Computed values

According to DFT-r2SCAN, trigonal LaGdGeN2O2 (P3m1, trigonal) has a theoretical band gap of 1.90 eV.
At the DFT (LDA) level, Ni9InSn2 (P4/mmm) (remark: doubtful: the smearing may have much effect on the result) shows a net moment of 0.00 μB/atom.
At the DFT-r2SCAN level, monoclinic Mn2Pd8Ga intermetallic (C2/m, monoclinic) (remark: not the ground state) shows a net moment of 0.86 μB/atom.
At the rev-vdW-DF2 level, Ag2MoBr6 (R-3) (+0.5% uniaxial strain along [11-20]) shows a volume of 27.0 Å³/atom.